m-HfO2, pair made of the H interstitial and the H interstitial (H(i)–H(i)), spin state with total moment 1 μB for defect charge +1 and 0 μB for defect charge 0, metastable form of the defect at charge +1; DD-r²SCAN + one-dimensional multiphonon theory with HSE06 coupling (remark: one charge is never the lowest (negative U); one vibration describes it poorly; the host also self-traps holes; from an extrapolated curve; other routes probably dominate; such values missed their lab check badly, and real capture can be far faster); direct non-radiative multiphonon capture cross-section for holes at 300 K, defect initially in charge state 0: 1.3e-17 cm²